Calculated properties

- bare W(110), Cl atom (bonded to 3 W of the surface; one of 2 alike) of the adsorbed product of the step TiCl3* → TiCl2* + Cl* (earlier: TiCl4 dissociates at its bond to Cl), coverage 0.88 per nm²: PBEsol ΔSCF on r²SCAN+rVV10 geometries (remark: its lab check passed, but had no case like this; the product may have lower forms) binding energy of the Cl 2p3/2 photoemission line (zero at the Fermi level, calibrated using one measured line) 199.58 eV
- adsorbate-free Y2O3(111) in the bixbyite structure, Cl atom (bonded to Mo, and to Y of the surface; Cl-Mo 2.42 Å, Cl-surface Y 3.08 Å) of intact adsorbed MoO2Cl2, coverage 0.52 × 10¹⁴ cm⁻²: HSE06 ΔSCF on r²SCAN+rVV10 geometries (remark: its lab check passed, but had no case like this; partly dissociated, with a bond stretched by over 18%; at best metastable, as a reacted form is lower) Cl 2p3/2 binding energy (referenced to the vacuum level of the adsorbate-free surface, calibrated to one measured line) 204.31 eV
- clean α-Al2O3(0001), Cl atom (bonded to Nb; Cl-Nb 2.44 Å) of intact adsorbed NbCl5, coverage 0.73 × 10¹⁴ cm⁻²: r²SCAN ΔSCF on r²SCAN+rVV10 geometries (remark: its lab check passed, but had no case like this; at best metastable, as a reacted form is lower; less sure, as electrons probably drifted into a level that the hole pulls down) Cl 2p3/2 binding energy (referenced to the vacuum level of the adsorbate-free surface, calibrated to one measured line) 202.81 eV
- bare, unpassivated (110) In0.5Ga0.5As, Cl atom (bonded to Ga of the surface) of reacted SiH2Cl2 (split into ClH2Si (on As) and Cl (on Ga)), coverage 0.69 × 10¹⁴ cm⁻²: r²SCAN ΔSCF on r²SCAN+rVV10 geometries (remark: its lab check passed, but had no case like this; the alloy is an ordered stand-in; other products may be lower) Cl 2p3/2 binding energy (referenced to the vacuum level of the adsorbate-free surface, calibrated to one measured line) 202.78 eV
- hydroxylated monoclinic HfO2(-111), with 2.3 terminal OH and 2.3 bridging OH per nm², Cl atom (bonded to W) of intact adsorbed WCl6, coverage 0.76 per nm²: HSE06 ΔSCF on r²SCAN+rVV10 geometries (remark: its lab check passed, but had no case like this; at best metastable, as a reacted form is lower; a bond of the surface opens; less sure, as electrons probably drifted into a level that the hole pulls down) Cl 2p3/2 binding energy (referenced to the vacuum level of the adsorbate-free surface, calibrated to one measured line) 203.72 eV
- bare CoSi2(111), ending in a Si-Co-Si trilayer, Cl atom (bonded to W; Cl-W 2.30 Å) of intact adsorbed WCl5, coverage 0.91 per nm²: r²SCAN ΔSCF on r²SCAN+rVV10 geometries (remark: its lab check passed, but had no case like this; may be in another magnetic state; at best metastable, as a reacted form is lower) binding energy of the Cl 2p3/2 photoemission line (zero at the Fermi level, calibrated using one measured line) 197.65 eV
- amorphous SiO2 with 4.1 OH per nm², Cl atom (in ClSb; bonded to Sb) of the adsorbed product of the step O-H* + O-SbCl2* → (O)2SbCl* + HCl (earlier: SbCl3 binds at O-H and loses Cl as HCl), coverage 0.69 per nm²: r²SCAN ΔSCF on r²SCAN+rVV10 geometries (remark: its lab check passed, but had no case like this; one small patch, and a learned potential made the glass; the surface is metastable, as it has a lower form; the product may have lower forms; less sure, as electrons probably drifted into a level that the hole pulls down) Cl 2p3/2 binding energy (referenced to the vacuum level of the adsorbate-free surface, calibrated to one measured line) 204.97 eV
- bare Rh(111) slab, Cl atom (bonded to W) of intact adsorbed WCl5, coverage 1.01 × 10¹⁴ cm⁻²: r²SCAN ΔSCF on r²SCAN+rVV10 geometries (remark: its lab check passed, but had no case like this; includes a rearrangement of the slab; may be in another magnetic state; at best metastable, as a reacted form is lower; a charge-transfer final state, so the main line may lie higher; may include a change of magnetic state) binding energy of the Cl 2p3/2 photoemission line (zero at the Fermi level, calibrated using one measured line) 197.44 eV